First-principles data

With SevenNet-l3i5+D3(BJ) (machine-learned potential), we obtain for CeCuGeH (P-3m1) a formation energy of -0.59 eV/atom. With PET-OMAD-S (machine-learned potential), we obtain for ZrSi5N8 (Pm) a formation energy of -1.17 eV/atom.